Simulation summary

We ran a learned potential on LiPtAl2 (Fm-3m) and found that its energy difference E(lowest other structure found) − E(crystal) with both relaxed by an ML potential instead of DFT is 89 meV per atom.
When Li2MgS2 (P-4m2) is calculated with a learned potential, the energy difference E(lowest other structure found) − E(crystal) with both relaxed by an ML potential instead of DFT is -60 meV per atom.